DFT results

Al on Si's site with added H near the interface of nitrided SiO2 on 4H-SiC(11-20) (Δz = 2.1 Å into 4H-SiC from interface 1) was studied in HSE06 hybrid DFT (remark: one site in one model; one charge is only metastable; the passivant doesn't stay bonded at the defect; its depth differs with its charge; this method missed its lab check), where its transition level above valence band of 4H-SiC (0/-1) equals 4.90 eV.